In the lab, BaO (Fm-3m) shows an electron affinity of 1 eV. We ran r²SCAN on rock salt barium oxide(210) (top layer a half-occupied layer of BaO, then BaO, from the bulk band edges) and found that its electron affinity (EA) is 0.73 eV.

We ran HSE06 on Sb2TeSe2(0001) (space group R-3m, rhombohedral) (top layer Se, then Sb, from the bulk band edges) and found that its ionization potential is 5.40 eV.

When NiSbTe3 (space group C2/m, monoclinic) is calculated with r2SCAN+rVV10, the exfoliation energy per unit area is 33.0 meV/Å², the per-atom exfoliation energy is 155 meV/atom and the E_exf (unrelaxed layer) is 40.3 meV/Å².

We ran r2SCAN+rVV10 with HSE06 band edges on Se on the Ge site in K2GeSe3 (space group P-1, triclinic) and found that its unpaired electron number in the q = +2 state is 0.00, its unpaired electron number in the q = +1 state is 1, its unpaired electron number in the q = 0 state is 0.00, its unpaired electron number in the q = -1 state is 1 and its unpaired electron number in the q = -2 state is 0.00.